[DFT-HSE06] LaP2 [Fm-3m]: wavenumber of the lowest-lying optical phonon at the Brillouin zone centre (negative if imaginary) = 182.5 1/cm
[MACE-MPA-0 (machine-learned potential)] BaCrPO6 [P312]: wavenumber of the lowest-lying optical phonon at the Brillouin zone centre (negative if imaginary) = 93.18 1/cm
[rVV10] C16H12N8Se2 [P-1]: wavenumber of the lowest-lying optical phonon at the Brillouin zone centre (negative if imaginary) = 49.13 1/cm
[MACE-MPA-0 (machine-learned potential)] AgPtAu6 [I4/mmm]: wavenumber of the lowest-lying optical phonon at the Brillouin zone centre (negative if imaginary) = 57.19 1/cm
[DFT-PBEsol] Mn8O [Fm-3m] (remark: doubtful): wavenumber of the lowest-lying optical phonon at the Brillouin zone centre (negative if imaginary) = 132.6 1/cm
[DFT-PBEsol] HfNi7 [P-6m2]: wavenumber of the lowest-lying optical phonon at the Brillouin zone centre (negative if imaginary) = 102.4 1/cm
[SevenNet-l3i5 (machine-learned potential)] Co4Pt3Ni [Immm]: wavenumber of the lowest-lying optical phonon at the Brillouin zone centre (negative if imaginary) = 74.17 1/cm
[MACE-MPA-0 (machine-learned potential)] Pb2Cd2S3Se [Pmm2]: wavenumber of the lowest-lying optical phonon at the Brillouin zone centre (negative if imaginary) = 17.98 1/cm
[PET-OMat-S (machine-learned potential)] Nb2Fe3 [I4/mmm]: wavenumber of the lowest-lying optical phonon at the Brillouin zone centre (negative if imaginary) = 106.3 1/cm
[DFT-PBEsol] YGa3 [Pm-3m]: wavenumber of the lowest-lying optical phonon at the Brillouin zone centre (negative if imaginary) = 90.67 1/cm
[DFT-PBEsol] NiSn8 [P-62m]: wavenumber of the lowest-lying optical phonon at the Brillouin zone centre (negative if imaginary) = 38.64 1/cm
[MACE-MPA-0+D3(BJ) (machine-learned potential)] BaPbHgO2Cl2 [Cm]: wavenumber of the lowest-lying optical phonon at the Brillouin zone centre (negative if imaginary) = 52.34 1/cm
[PET-OMat-S (machine-learned potential)] CrMoIr2 [P2/m]: wavenumber of the lowest-lying optical phonon at the Brillouin zone centre (negative if imaginary) = 90.28 1/cm
[SevenNet-l3i5 (machine-learned potential)] Co2Pd3Ni3 [Pmmm]: wavenumber of the lowest-lying optical phonon at the Brillouin zone centre (negative if imaginary) = 98.72 1/cm
[rVV10] C6H8O2 [C2/c], at 4 GPa: wavenumber of the lowest-lying optical phonon at the Brillouin zone centre (negative if imaginary) = 61.40 1/cm
[PET-OMat-S (machine-learned potential)] Rh4Pd5 [I4/mmm]: wavenumber of the lowest-lying optical phonon at the Brillouin zone centre (negative if imaginary) = 123.4 1/cm
[MACE-MPA-0 (machine-learned potential)] RuRh2In3 [P4/mmm]: wavenumber of the lowest-lying optical phonon at the Brillouin zone centre (negative if imaginary) = 81.37 1/cm
[PET-MAD-S 1.6 (machine-learned potential)] TiAgGe2 [P4/nmm]: wavenumber of the lowest-lying optical phonon at the Brillouin zone centre (negative if imaginary) = 19.37 1/cm
[DFT (LDA)] Al3S2 [R-3m]: wavenumber of the lowest-lying optical phonon at the Brillouin zone centre (negative if imaginary) = 111.6 1/cm
[rVV10] HfPt2Se3Te3 [P3m1]: wavenumber of the lowest-lying optical phonon at the Brillouin zone centre (negative if imaginary) = 22.03 1/cm
[DFT-PBEsol] Ti2Ta5 [I4/mmm]: wavenumber of the lowest-lying optical phonon at the Brillouin zone centre (negative if imaginary) = 53.06 1/cm
[DFT-PBEsol] In4AlP3As2 [I-4m2]: wavenumber of the lowest-lying optical phonon at the Brillouin zone centre (negative if imaginary) = 48.12 1/cm
[PET-OMat-S (machine-learned potential)] HfCr3C2N2 [C2/m]: wavenumber of the lowest-lying optical phonon at the Brillouin zone centre (negative if imaginary) = 119.2 1/cm
[PET-MAD-S 1.6 (machine-learned potential)] NbTa3C2 [C2/m]: wavenumber of the lowest-lying optical phonon at the Brillouin zone centre (negative if imaginary) = 109.1 1/cm